Crystal	Space group	Functional	Energy of mixing from ZnO and MgO in the P42/mnm structure [meV/atom]
ordered Mg0.25Zn0.75O	Amm2	rigid-ion Morse (force field)	0.015